First-principles data

Calculations on K4BiTa3O12 (Im-3m) with DFT (r2SCAN) yield a conduction-band density-of-states effective mass of 0.31 m0, an effective conduction band density of states (300 K) of 4.3e+18 cm^-3, an energy distance from the lowest conduction band to the next of 2.18 eV, an effective mass (holes) of 2.2 m0, a m*_DOS,h of 7.8 m0 and a 300 K effective density of valence-band states N_V of 5.4e+20 cm^-3.
With DFT (r2SCAN), we obtain for Cr4O2SeS (Pm) a conduction-band density-of-states effective mass of 4.5 m0, an effective conduction band density of states (300 K) of 2.4e+20 cm^-3, a separation between the lowest conduction band and the next one of the same spin of 0.12 eV, an effective mass (holes) of 2.3 m0, a m*_DOS,h of 3.2 m0 and a 300 K effective density of valence-band states N_V of 1.4e+20 cm^-3.